DFT-PBE gives HfSiN2O in Cm a density of 5.721 g/cc, an average nearest-neighbor distance ⟨dNN⟩ of 1.789 Å, a lattice constant a of 5.535 Å, a b-axis length of 9.901 Å, a lattice parameter c of 5.385 Å and an angle β between the conventional lattice vectors a and c of 99.65 degrees.
DFT-PBEsol gives LaNdO₃ in #156 a density of 7.189 g/cc, an average nearest-neighbor distance ⟨dNN⟩ of 2.367 Å, a lattice constant a of 3.831 Å, a lattice parameter c of 6.017 Å and a mean Nd-site bond distance (CN = 4) of 2.290 Å.
DFT-PBE gives Ga₆ScInN₈ in #166 a density of 6.889 g/cc, an average nearest-neighbor distance ⟨dNN⟩ of 2.167 Å, a lattice constant a of 3.091 Å, a lattice parameter c of 60.30 Å and a mean Ga-site bond distance (CN = 6) of 2.160 Å.
DFT-PBEsol predicts that Au₃SbBi₂ in #156 has a density of 11.60 g/cc, an average nearest-neighbor distance ⟨dNN⟩ of 2.712 Å, a lattice constant a of 3.726 Å, a lattice parameter c of 13.46 Å and a mean Au-site bond distance (CN = 4) of 2.767 Å.
DFT-PBE gives TiSiC2 in P3m1 (P3m1 order with 38% unlike pairs) a density of 3.506 g/cc, an average nearest-neighbor distance ⟨dNN⟩ of 1.938 Å, a lattice constant a of 3.212 Å and a lattice parameter c of 21.20 Å.
DFT-r2SCAN gives KYSn₂O₆ in #38 a density of 5.782 g/cc.
PBE+D3(BJ) predicts that Bi₆S₂Se₃Te₄ in #8 has a density of 7.661 g/cc, an average nearest-neighbor distance ⟨dNN⟩ of 2.944 Å, a lattice constant a of 21.87 Å, a b-axis length of 4.212 Å, a lattice parameter c of 9.990 Å and an angle β between the conventional lattice vectors a and c of 103.3 degrees.
PBE+D3(BJ) gives HfI₄ in #13 a density of 5.723 g/cc, an average nearest-neighbor distance ⟨dNN⟩ of 2.768 Å, a lattice constant a of 7.166 Å, a b-axis length of 8.356 Å, a lattice parameter c of 7.006 Å and an angle β between the conventional lattice vectors a and c of 108.3 degrees. Experimentally, HfI4 (C2/c) has a density of 5.6 g/cm³.
DFT-r2SCAN predicts that In₃Ga₂AlAs₆ in #8 has a density of 5.205 g/cc, an average nearest-neighbor distance ⟨dNN⟩ of 2.516 Å, a lattice constant a of 18.15 Å, a b-axis length of 4.164 Å, a lattice parameter c of 8.331 Å and an angle β between the conventional lattice vectors a and c of 103.3 degrees.
DFT-PBE gives TiWNb₅Ru₇ in #38 a density of 10.57 g/cc, an average nearest-neighbor distance ⟨dNN⟩ of 2.646 Å, a lattice constant a of 3.046 Å, a b-axis length of 4.460 Å, a lattice parameter c of 32.46 Å and a mean W-site bond distance (CN = 8) of 2.655 Å.